First-principles data

## 4H-SiC, complex formed by scandium on the silicon site and a carbon interstitial (Sc_Si–Cᵢ), 4H polytype, charge -1, on the Si site with 4 C at 1.88 to 1.89 Å and the C site with 4 Si at 1.89 Å, atom: C with 1 C at 1.35 Å, 1 Si at 1.72 Å and 1 Sc at 2.10 Å, part of the defect
DFT (r2SCAN) results
net Bader charge on C in the ground state: -1.22 e